DFT results

| formula | symmetry | theory | result |
|---|---|---|---|
| tetragonal EuNi2As2 | #139 | DFT-r2SCAN | bulk resistivity times mean free path along the axis where the product is largest 14.6 ×10⁻¹⁶ Ω m² |
| tetragonal TiNbPd6 | #123 | DFT-r2SCAN | bulk resistivity times mean free path along the axis where the product is largest 15.7 ×10⁻¹⁶ Ω m² |
| tetragonal YRh2Ge2 | #129 | DFT-r2SCAN | bulk resistivity times mean free path along the axis where the product is largest 21.9 ×10⁻¹⁶ Ω m² |
| monoclinic Sr2Ir2Zn3 | #12 | DFT-r2SCAN | bulk resistivity times mean free path along the axis where the product is largest 32.7 ×10⁻¹⁶ Ω m² |
| tetragonal CaPb | #123 | DFT-r2SCAN | bulk resistivity times mean free path along the axis where the product is largest 40.0 ×10⁻¹⁶ Ω m² |
| tetragonal CoZn | #129 | DFT-r2SCAN | bulk resistivity times mean free path along the axis where the product is largest 12.8 ×10⁻¹⁶ Ω m²; degree of spin polarization of the current 68 % |
| MgZnIn | P63/mmc | DFT-r2SCAN | bulk resistivity times mean free path along the axis where the product is largest 15.4 ×10⁻¹⁶ Ω m² |
| monoclinic Y3NiSi3 | #12 | DFT-r2SCAN | bulk resistivity times mean free path along the axis where the product is largest 34.4 ×10⁻¹⁶ Ω m²; degree of spin polarization of the current -3 % |
| tetragonal ZrNbAs | #139 | DFT-r2SCAN | bulk resistivity times mean free path along the axis where the product is largest 18.0 ×10⁻¹⁶ Ω m² |
| tetragonal Ca2MgAg3Ga4 | #115 | DFT-r2SCAN | bulk resistivity times mean free path along the axis where the product is largest 15.6 ×10⁻¹⁶ Ω m² |
| tetragonal Hf3Rh | #123 | DFT-r2SCAN | bulk resistivity times mean free path along the axis where the product is largest 12.0 ×10⁻¹⁶ Ω m² |
| rhombohedral LaPd4CuIn2 | #166 | DFT-r2SCAN | bulk resistivity times mean free path along the axis where the product is largest 23.0 ×10⁻¹⁶ Ω m² |
| ScMn2Ni9 | P4/mmm | DFT-r2SCAN | bulk resistivity times mean free path along the axis where the product is largest 18.8 ×10⁻¹⁶ Ω m²; degree of spin polarization of the current 21 % |
| Cr2C | Pnnm | DFT-r2SCAN | bulk resistivity times mean free path along the axis where the product is largest 132 ×10⁻¹⁶ Ω m² |
| orthorhombic SrLaAu4 | #71 | DFT-r2SCAN | bulk resistivity times mean free path along the axis where the product is largest 20.0 ×10⁻¹⁶ Ω m² |
| hexagonal BaYZn4 | #191 | DFT-r2SCAN | bulk resistivity times mean free path along the axis where the product is largest 68.7 ×10⁻¹⁶ Ω m² |